Calculations on atomic O adsorbed on amorphous Al2O3 with 7.2 OH per nm² (coverage 0.90 per nm²) with r2SCAN+rVV10 (remark: one small patch, and a learned potential made the glass; the surface is metastable, as it has a lower form; at best metastable, as a reacted form is lower in r2SCAN+rVV10; a bond of the surface opens) yield a shortest O-Al bond length between adsorbate and surface of 1.93 Å, a shortest bond from adsorbate O to surface O of 1.49 Å and a length of the shortest O-H···O H-bond, measured from the surface H atom to the acceptor of 1.44 Å.

Calculations on Ti in place of one Ni atom 1.6 Å below the Ni/Si-terminated NiSi(010) surface (axes b < a < c) with BEEF-vdW on rescaled rev-vdW-DF2 geometries (remark: the same calculation in rev-vdW-DF2 missed its lab check on pure metals; a host atom moved far off its site) yield a substitution energy ΔE_sub (Ti source: solid Ti, Ni sink: bulk ferromagnetic Ni) of 0.39 eV and a segregation energy relative to the equivalent site 5.0 Å below the surface (negative if this site is favored) of -0.88 eV.

Calculations on the gas-phase dissociative ionization e⁻ + BCl2(acac) → BCl(acac)⁺ + Cl + 2 e⁻ (acac: acetylacetonato) with r2SCAN-D4//ωB97X-D3(BJ) (remark: not checked against measurements) yield a thermochemical threshold E_th(0 K) of 9.50 eV.

With r2SCAN meta-GGA, we obtain for an O atom (bonded to 4 In at 2.06 to 2.57 Å) in low-density amorphous InGaZnO4 (4.75 g/cm³) (no defects, quench #3) (remark: such values missed their lab check; a learned potential made the glass) an oxygen-17 quadrupolar coupling C_Q of 4.53 MHz and an EFG asymmetry parameter η of 0.43.

Calculations on rock salt ZrN (after r2SCAN structural relaxation) with PBEsol + Boltzmann transport with a constant mean free path (remark: the same calculation in r2SCAN missed its lab check) yield a 1/(e·abs(mean R_H)) at 295 K of 5.06 ×10²² cm⁻³ and a Hall mobility μ_H at 295 K per nanometer of mean free path of 1.85 cm² V⁻¹ s⁻¹.

Calculations on the dissociation of gaseous MoOCl(NH2) into MoOCl and NH2 with PBE0-D3(BJ)//ωB97X-D3(BJ) (remark: not checked against measurements; a ground state's spin is unsure) yield a BDE at 0 K of 3.65 eV.

With harmonic transition-state theory on r2SCAN+rVV10//rev-vdW-DF2, we obtain for CH2CCHC* → CH2C* + CHC* on Si-terminated PtSi(011) (lattice parameters b < a < c) (remark: the same calculation in rev-vdW-DF2 missed its lab check on barriers) a log₁₀ of the forward rate constant k_f (s⁻¹) at 200 °C of -4.3, a log₁₀ of the forward rate constant k_f (s⁻¹) at 300 °C of -0.9 and a log₁₀ of the forward rate constant k_f (s⁻¹) at 400 °C of 1.4.

Calculations on the reaction N-AlMe(OiPr)* + N → N-Al(OiPr)(CH2)* + NH (hydrogen abstraction by a radical; following N-H* + AlMe2(OiPr) → N-AlMe(OiPr)* + CH4; the grafted Al is bonded to one N and one NH2 of the surface) on (NH2 + H)/AlN(10-10) at a coverage of one NH2 on each surface Al and one H on each surface N (0.93 nm² supercell) with RPBE//r2SCAN+rVV10 (remark: not checked against measurements) yield an E(separated products) − E(separated reactants) of 0.51 eV, a reaction energy from isolated reactants to adsorbed products (before desorption) of 0.54 eV and a gaseous product desorption energy of -0.03 eV.

Calculations on a Mo atom (bonded to 4 N) of gaseous bis(tert-butylimido)bis(dimethylamido)molybdenum (Mo(NtBu)2(NMe2)2) (in the isolated-molecule limit) with r2SCAN on r2SCAN+rVV10 geometries yield a ground-state partial charge on Mo from Bader analysis of 2.22 e and a Bader charge of Mo with the core hole (hole charge included) of 1.87 e.

With LC-ωPBE-D3(BJ)/SMD//B3LYP-D4, we obtain for aqueous-phase oxidation by peroxyacetic acid of the Si-Si bond in silicon modeled as a SiH(SiH3)(OH)-SiH3 cluster (with 3 extra water molecules treated explicitly, 1 mol L⁻¹ etchant, oxidation via a multistep mechanism) (remark: this method missed its lab check; the change with temperature is unreliable) a decadic logarithm of the Eyring–Polanyi rate per bond in s⁻¹ at 80 °C with etchant at 1 mol dm⁻³ of -3.9.

Calculations on Si on Ir's site in fcc Ir [Fm-3m] with r2SCAN meta-GGA (remark: the same calculation in PBEsol missed its lab check) yield a relaxation volume ΔV_rel of -1.8 Å³, a dE_f/dε for biaxial strain in the (111) plane, tension positive of 61 meV/% and a slope of defect formation energy vs. axial tensile strain, uniaxial stress in the [100] direction of 18 meV/%.

With HSE06 on r2SCAN+rVV10 geometries, we obtain for zb-Ga0.75Sc0.25N:In with In on 12.5% of cation sites (zero external stress, random alloy modelled by one Ga30Sc12In6N48 SQS) (remark: not checked against measurements) a valence-band maximum relative to that of the wurtzite phase, aligned at the anions of -0.14 eV and a CBM relative to wurtzite CBM (aligned at the anions) of -0.20 eV.

With HSE06 ΔSCF on r2SCAN geometries, we obtain for N at a substitutional site paired with S at a substitutional site (N_{Si}–S_{Si}) in Si (charge +1, atom: Si with 1 S at 2.31 Å and 3 Si at 2.33 to 2.37 Å, 2.3 Å from the defect) (remark: such values missed their lab check; one k-point can split like atoms by about 0.3 eV; the frozen core may make Si's shifts 10 to 20% too large) a Si 2p BE shift vs. pristine crystal of 1.21 eV.

Calculations on tungsten cluster (n = 6) on a bare TiN(111) substrate with an titanium-terminated surface (most stable structure located, not reacted with the substrate) with r2SCAN+rVV10 (remark: this method missed its lab check; a larger cell may hold a lower, longer shape; the program warned about an electronic state; the slab's magnetism may be an artefact) yield an E_b = [n E_adatom/slab − E_cluster/slab − (n − 1) E_slab]/n of 1.38 eV and an E_detach (one atom to an isolated adatom) of 1.89 eV.

With HSE06 hybrid DFT, we obtain for an O vacancy with added 2 H near the interface of Si4O5N2 on Si(001) (d_int = 0.3 Å (in a-Si4O5N2, from interface #1)) (remark: one site in one model; not checked against measurements) an E_b relative to 2 free H atoms (positive if bound), at fixed charge q = 0 of 5.11 eV, a binding energy (positive if bound) relative to 2 free H atoms (Fermi level at the VBM of Si) of 5.11 eV, a binding energy (positive if bound) relative to 2 free H atoms (Fermi level at mid-gap of Si) of 5.11 eV and a binding energy (positive if bound) relative to 2 free H atoms (Fermi level at the CBM of Si) of 5.11 eV.

Calculations on Ru(0001)-supported Ti4 cluster (most stable structure located, not reacted with the substrate) with RPBE (remark: the same calculation in r2SCAN+rVV10 missed its lab check) yield an E_b = [n E_adatom/slab − E_cluster/slab − (n − 1) E_slab]/n of -0.09 eV, an E_detach (one atom to an isolated adatom) of -0.27 eV, an E_f/atom, referenced to the bulk metal of -0.71 eV, an E_bind per atom, free-atom reference (positive = stable) of 5.52 eV and a ΔE of fission into supported clusters of size 2 and 2 of -0.15 eV.

With r2SCAN+rVV10, we obtain for Sr_Pb substitutional defect at the 180° DW on (100) in tetragonal PbTiO3 (epitaxially strained to SrTiO3 (a and b fixed), charge state q = 0, defect at fractional coordinates (0, 0, 0) of the non-polar parent cell, one defect per 65 Å² of wall) a minimum bond length at Sr in the minimum-energy configuration at the domain wall of 2.68 Å, a q_Bader(Sr) at the most stable domain-wall site of 1.64 e, a distance from Sr to its nearest bonded neighbour in the preferred domain of 2.63 Å and a Bader charge of Sr in its preferred domain of 1.64 e.

With r2SCAN meta-GGA, we obtain for an O vacancy near the interface of HfO2/SiO2 on Si(001) (2.7 Å into the amorphous SiO2 from interface 2, the first interface of SiO2 with HfO2, at a site bonded to 2 Si, Fermi level at the VBM of Si, against O2 molecules) (remark: one site in one model; not converged with the cell's size; not checked against measurements) a ΔH_f (q = +2) of 5.97 eV.

With r2SCAN meta-GGA, we obtain for an In atom (neighbours O at 2.05, 2.07, 2.14, 2.17 and 2.32 Å; nearest metal Ga at 3.02 Å; 2.72 Å from the defect) at interstitial H (charge +1; as a hydroxyl; nearest metals Zn at 2.3 Å, Zn at 2.4 Å, In at 2.7 Å, In at 2.8 Å and Ga at 2.9 Å) in amorphous In-Ga-Zn oxide (In:Ga:Zn = 4:2:3) (remark: such values missed their lab check, which had only other elements; a learned potential made the glass; the structure isn't a minimum in HSE06; includes a lasting rearrangement of the glass) an indium-115 quadrupolar coupling C_Q of 190 MHz and an EFG asymmetry parameter η of 0.66.

Calculations on a Ga atom (bonded to 4 O; 2.91 Å from the defect) at interstitial H (charge +1; as a hydroxyl; nearest metals In at 2.5 Å, In at 2.6 Å, Zn at 2.7 Å, In at 2.8 Å and Zn at 2.8 Å) in a-In–Ga–Zn–O with cation ratio In:Ga:Zn = 1:1:2 with r2SCAN meta-GGA (remark: such values missed their lab check; a learned potential made the glass; the sign means little, as η is near 1) yield a nuclear quadrupole coupling constant C_Q of ⁷¹Ga of 13.1 MHz and an EFG asymmetry parameter η of 0.90.

With r2SCAN meta-GGA, we obtain for interstitial O in amorphous In-Zn oxide (In:Zn = 5:1) (at a site where it rests at charge 0 as a peroxide ion, with O bonded to In at 2.19 Å, In at 2.20 Å, In at 2.64 Å, and O bonded to In at 2.13 Å, In at 2.29 Å, Fermi level at the conduction band minimum, against ½O2) (remark: a learned potential made the glass; not checked against measurements, and a related check on crystals missed; a single hole may be bound too weakly; one site in one model) a charged-state formation energy (q = -1) of 0.56 eV.

With PBEsol ΔSCF on r2SCAN+rVV10 geometries, we obtain for a C atom (in C6H15O3Si; bonded to 2 H, O and C; C-O 1.43 Å, C-C 1.51 Å) of reacted Si(OEt)4 (split into C6H15O3Si (on W) and C2H5O (on W)) on bare W(110) (coverage 0.88 per nm²) (remark: not checked against measurements; other products may be lower; the hole is probably overscreened in this small cell) a core-level C 1s binding-energy shift (relative to C bonded to 2 H, O and C in gaseous Si(OEt)4, after adding the adsorbate-free surface's work function) of -0.62 eV.

Calculations on one Fe atom on free-standing pristine monolayer 1H-MoS2 (at the transition state for passing through) with r2SCAN+rVV10 yield an E_def of the sheet of 3.81 eV.

With r2SCAN with HSE06 band edges + a polaron self-interaction correction, we obtain for interstitial K in ZrO2 [Pca21] (in the growth that favours it most, with chemical potentials relative to the elements of -0.1 eV for K) (remark: a lower state may be missing; not checked against measurements) a formation energy E_f of the defect with charge 0 for a Fermi level at the top of the valence band of 6.80 eV.

Calculations on tetragonal (P42/nmc) ZrO2 with Mn on 9.38% of the cation sites and compensating vacancies on 4.69% of the O sites (stress-free, one quasi-random Zr29Mn3O61 cell) with r2SCAN+rVV10 (remark: an electronic state is unsure) yield a mean Born charge of manganese of 2.52 e, a mean Born charge of zirconium of 5.38 e and a mean Born charge of oxygen of -2.68 e.

Calculations on HCl-adsorbed hydroxylated anatase TiO2 (001) surface, 4.7 terminal OH groups/nm² (0.78 intact molecules per nm²) with r2SCAN+rVV10 (remark: the real surface's reconstruction is left out) yield a surface distortion energy of 0.12 eV, an adsorbate distortion energy of 0.12 eV, an interaction energy of the deformed adsorbate and surface of -0.77 eV, a nonlocal dispersion contribution to the adsorption energy of -0.10 eV, a zero-point energy change upon adsorption (ΔZPE) of 0.04 eV and a largest harmonic wavenumber of the adsorbed species of 1783 cm-1.

Calculations on the gas-phase dissociative ionization e⁻ + TeH(SiMe3) → Te(SiMe3)⁺ + H + 2 e⁻ with r2SCAN-D4//ωB97X-D3(BJ) (remark: not checked against measurements) yield a thermochemical threshold E_th(0 K) of 10.58 eV.

Calculations on the product adduct of the vapor-phase abstraction step NbBr5 + CH3 → NbBr4 + CH3Br (in the doublet electronic state) with ωB97M-V//ωB97X-D3(BJ) (remark: not checked against measurements) yield a H(298 K) − ΣH(free reactants, 298 K) of -141.4 kJ mol⁻¹.

With transition-state theory on optB88-vdW//r2SCAN+rVV10 (no better than guessing on published processes), we obtain for the initial uptake of bis(ethylcyclopentadienyl)ruthenium after the inhibitor iodoethane (100 Pa; a layer with a one-molecule gap in each cell wherever it stays) on uncovered Ru(0001) compared with a SiOCH surrogate, methylated amorphous SiO2 carrying 2.8 Si-bound CH3 and 1.4 OH per nm² (precursor supplied at 10 Pa) (remark: r2SCAN+rVV10 missed its lab check on sticking probabilities; first steps on ideal surfaces, not a film's selectivity; one patch of a glass that a learned potential made; the limits are for a further step that takes 1 s or no time; the slab may have a lower form; this approach missed its lab check on selectivity; uptake on Ru(0001) may be too high; uptake on SiOCH may be too high) a lower bound on log10 of the ratio of uptake rates, Ru(0001) to SiOCH, at 150 °C of 14.4 and an upper bound on log10 of the uptake-rate ratio, Ru(0001) to SiOCH, at 150 °C of 18.1.

With scalar-relativistic Hartree-Fock, we obtain for an isolated pair of neutral N and Y atoms (lowest electronic state found, head-on collision, by centre-of-mass energy) (remark: not checked against measurements) a r_min(E = 3000 eV) of 0.2663 Å.

Calculations on a Ge-for-Si substitution (Ge_{Si}) in N2 O1 Si2 [#36] (charge state 0) with r2SCAN meta-GGA yield an atoms-in-molecules (AIM) charge of one oxygen atom 3.3 Å from the defect's center of -1.65 e, an atoms-in-molecules (AIM) charge of one nitrogen atom 3.5 Å from the defect's center of -2.33 e and an atoms-in-molecules (AIM) charge of one nitrogen atom 4.4 Å from the defect's center of -2.33 e.

With DFT (PBEsol), we obtain for Al1 B2 Ir5 Mg2 [#127] (after r2SCAN structural relaxation) a ρλ along the a axis at constant λ of 21.0 ×10⁻¹⁶ Ω m², a ρλ along the c axis at constant λ of 9.51 ×10⁻¹⁶ Ω m² and a ρ_0λ from the directionally averaged conductivity in the constant-mean-free-path approximation of 15.0 ×10⁻¹⁶ Ω m².